SiO2 on Si(001) under 1.5% biaxial tension, Si dangling bond (backed by three Si, a model of the Pb1 centre) near the interface, 1.1 angstroms inside the silicon from interface 1 | HISS (remark: one site in one model; the same calculation in HSE06 failed its lab check) | thermodynamic charge-state transition energy (+1/0) from the top of the silicon valence band: 0.12 eV